compound  symmetry  case  method  remark  result
Ag2Sc3Mg  P4/mmm  -  r2SCAN+SOC  -  density of electronic states g(E) within roughly 0.2 eV on either side of the Fermi level 0.819 states/eV per atom
PtSeTe  P3m1  -  rVV10  -  density of electronic states g(E) within roughly 0.2 eV on either side of the Fermi level 0.357 states/eV per atom; Fermi velocity averaged over the Fermi surface 4.669 10⁵ m/s
dicobalt carbide  Pnnm  (001) biaxial strain, ε = -2.25%  LDA  -  density of electronic states g(E) within roughly 0.2 eV on either side of the Fermi level 0.881 states/eV per atom
CaMgAgY  F-43m  +3.6% uniaxial strain along [110], other dimensions held  LDA  -  density of electronic states g(E) within roughly 0.2 eV on either side of the Fermi level 0.798 states/eV per atom; Fermi velocity averaged over the Fermi surface 3.971 10⁵ m/s
VTa4C2N3  P3m1  -  mBEEF  -  density of electronic states g(E) within roughly 0.2 eV on either side of the Fermi level 0.452 states/eV per atom
YNb2Ru3  P4/mmm  -  GGA-PBEsol  -  density of electronic states g(E) within roughly 0.2 eV on either side of the Fermi level 0.924 states/eV per atom; G_Hill 62.07 GPa; VRH-averaged elastic modulus E 165.8 GPa; elastic modulus C11 301.1 GPa; elastic modulus C12 111.8 GPa; elastic modulus C13 127.0 GPa
SnAgSc  P63mc  -  WC  -  density of electronic states g(E) within roughly 0.2 eV on either side of the Fermi level 0.238 states/eV per atom
NbMo3  Cmcm  in the Ta3Nb lattice  WC  -  density of electronic states g(E) within roughly 0.2 eV on either side of the Fermi level 0.528 states/eV per atom
Au2ScYGe2  P3m1  (0001) biaxial strain, ε∥ = +1.6%, ε⊥ = 0  rev-vdW-DF2  doubtful: the average over energy may be far from the value at the Fermi level itself, and can even change the other way  density of electronic states g(E) within roughly 0.2 eV on either side of the Fermi level 0.264 states/eV per atom
VFeCoGe  F-43m  -  r2SCAN-L  -  density of electronic states g(E) within roughly 0.2 eV on either side of the Fermi level 0.384 states/eV per atom; Fermi velocity averaged over the Fermi surface 2.085 10⁵ m/s; spin polarization near the Fermi level 90.46 %; largest single-site spin moment (m_max) 1.085 μ_B
VHf3CN3  Pmmm  -  GGA-PBEsol  doubtful  density of electronic states g(E) within roughly 0.2 eV on either side of the Fermi level 0.400 states/eV per atom; largest single-site spin moment (m_max) 1.402 μ_B
Ti3S2Se4  P3m1  (0001) biaxial strain, ε = -0.5%  rVV10  -  density of electronic states g(E) within roughly 0.2 eV on either side of the Fermi level 0.298 states/eV per atom; energy relative to the unstrained structure 0.436 meV atom⁻¹; average of the two in-plane principal stresses (tension taken as positive) -0.665 GPa
Zr2Mg  I4/mmm  -  LDA+SOC  -  density of electronic states g(E) within roughly 0.2 eV on either side of the Fermi level 0.823 states/eV per atom; Fermi velocity averaged over the Fermi surface 3.184 10⁵ m/s
PdAg2Mg6  P-3m1  -  r²SCAN  -  density of electronic states g(E) within roughly 0.2 eV on either side of the Fermi level 0.289 states/eV per atom
Sc2TiAuC  P4/mmm  at 4 GPa  HSE  -  density of electronic states g(E) within roughly 0.2 eV on either side of the Fermi level 0.404 states/eV per atom
bct Sn  I4/mmm  -  vdW-DF3-opt1  -  density of electronic states g(E) within roughly 0.2 eV on either side of the Fermi level 0.548 states/eV per atom; Fermi velocity averaged over the Fermi surface 14.68 10⁵ m/s
NbHf2Se2Te4  P3m1  +1.5% axial strain in the [11-20] direction  r2SCAN+D3(BJ)-ATM  -  density of electronic states g(E) within roughly 0.2 eV on either side of the Fermi level 0.368 states/eV per atom; energy relative to the unstrained structure 1.521 meV atom⁻¹; axial stress under uniaxial loading (tensile positive) 1.250 GPa
ordered MoGe0.5Si1.5  Pmm2  in the Ti2GeSi3 lattice  LDA  -  density of electronic states g(E) within roughly 0.2 eV on either side of the Fermi level 0.341 states/eV per atom
PdBaPO6  P312  -  HSE  -  density of electronic states g(E) within roughly 0.2 eV on either side of the Fermi level 0.441 states/eV per atom; G_Hill 45.52 GPa; VRH-averaged elastic modulus E 121.2 GPa; elastic modulus C11 236.6 GPa; elastic modulus C12 121.7 GPa; elastic modulus C13 61.29 GPa
TaZrSeTe3  P3m1  (0001) biaxial strain, ε∥ = +1%, ε⊥ = 0  rVV10  -  density of electronic states g(E) within roughly 0.2 eV on either side of the Fermi level 0.545 states/eV per atom; energy relative to the unstrained structure 1.912 meV atom⁻¹; average of the two in-plane principal stresses (tension taken as positive) 1.049 GPa
Pb2SiGe3  Cm  -  GGA-PBEsol  -  density of electronic states g(E) within roughly 0.2 eV on either side of the Fermi level 0.115 states/eV per atom
Ir2HfSc2  P-3m1  under uniaxial strain of +2.25% in the [11-20] direction, other dimensions fixed  HSE12s  -  density of electronic states g(E) within roughly 0.2 eV on either side of the Fermi level 0.568 states/eV per atom; energy relative to the unstrained structure 6.861 meV atom⁻¹; axial stress under uniaxial loading (tensile positive) 4.821 GPa
NbMo4Pt2Al  P-4m2  on the lattice of NbMo4Pt2Cu  GGA-PBEsol  -  density of electronic states g(E) within roughly 0.2 eV on either side of the Fermi level 0.821 states/eV per atom
FeCrTa2  Fm-3m  (001) biaxial strain, ε = +1%  HSE  -  density of electronic states g(E) within roughly 0.2 eV on either side of the Fermi level 0.198 states/eV per atom; Fermi velocity averaged over the Fermi surface 5.075 10⁵ m/s; energy relative to the unstrained structure 4.784 meV atom⁻¹; average of the two in-plane principal stresses (tension taken as positive) 5.417 GPa